DFT results

We ran HSE06 on neutral Mo on the Se site (Mo_Se) (site 3 of 4) in a sheet of Mo3WSe4Te4 (72-atom cell) (remark: doubtful) and found that its E_vac − E_CBM is 4.26 eV.
We ran HSE06 on a (100) slab of SnZn2GeAs4 (I-4, no. 82) (5.7 Å film) and found that its E_vac − E_CBM is 4.69 eV.
We ran r²SCAN on a (110) slab of SrBaSi (F-43m, no. 216) (5.5 Å film) and found that its E_vac − E_CBM is 2.09 eV.
When a 2D sheet of ReMoS4 (Pm, no. 6) (1 layer) is calculated with HSEsol, the E_vac − E_CBM is 4.28 eV.
When a (11-20) slab of WAlLaO6 (P312, no. 149) (7.6 Å film) is calculated with HSE06, the E_vac − E_CBM is 3.33 eV.
When a (11-20) slab of KPF6 (R-3, no. 148) (7.3 Å film) is calculated with HSE06, the E_vac − E_CBM is 1.31 eV.
We ran HSE06 on a 2D sheet of PbAt2 (R-3m, no. 166) (1 layer) and found that its E_vac − E_CBM is 3.68 eV.
When the (010) surface of Hg3Zn2Te5 (Imm2) (11.2 Å film) is calculated with MS-B86bl, the E_vac − E_CBM is 4.01 eV.
When a 2D sheet of Ge2Si10H3 (with Br for the outermost H) is calculated with GGA-PBEsol, the E_vac − E_CBM is 4.72 eV.
When the (11-20) surface of RbK3Na2As2 (P3m1) (5.3 Å film) is calculated with GGA-PBEsol, the E_vac − E_CBM is 2.11 eV.
We ran r2SCAN+D3(BJ) on a (010) slab of PdK2F3Br (Amm2, no. 38) (14.8 Å film) and found that its E_vac − E_CBM is 3.86 eV.
We ran optPBE-vdW on a (11-20) slab of PbGaIO6 (P312, no. 149) (7.8 Å film) and found that its E_vac − E_CBM is 5.22 eV.
We ran GGA-PBEsol on the (101) surface of MgIn2Po4 (I-42m) (5.7 Å film) and found that its E_vac − E_CBM is 4.23 eV.
We ran r2SCAN+D3(BJ) on a 2D sheet of Pt4S3Se3Te2 (Cm, no. 8) (2 layers) (remark: doubtful) and found that its E_vac − E_CBM is 5.34 eV.
When a (11-20) slab of Zn2SrF6 (P-31m, no. 162) (5.3 Å film) is calculated with r²SCAN, the E_vac − E_CBM is 2.85 eV.
When a (11-20) slab of Zn3Cd2S2Se3 (R3m, no. 160) (4.0 Å film) is calculated with r2SCAN+D4, the E_vac − E_CBM is 3.44 eV.